With ωB97X-D3(BJ), we obtain for the gas-phase protolysis Ti(N(CH3)2)2Cl2 + N2H4 → Ti(N(CH3)2)2(NH2NH)Cl + HCl a Ti-Cl distance (reacting bond in the first reactant) of 2.23 Å, a Ti-Cl Mayer bond order (reacting bond in the first reactant) of 1.03, a Hirshfeld charge on the Ti in the first reactant of 0.45 e, a H-N distance (reacting bond in the second reactant) of 1.02 Å and a H-N Mayer bond order (reacting bond in the second reactant) of 0.99.

With ωB97X-D3(BJ), we obtain for the homogeneous gas-phase protolytic reaction between TiCl₃F and HF producing TiCl₂F₂ and HCl a Ti-Cl distance (reacting bond in the first reactant) of 2.16 Å, a Ti-Cl Mayer bond order (reacting bond in the first reactant) of 1.17, a Hirshfeld charge on the Ti in the first reactant of 0.52 e, a H-F distance (reacting bond in the second reactant) of 0.93 Å and a H-F Mayer bond order (reacting bond in the second reactant) of 0.97.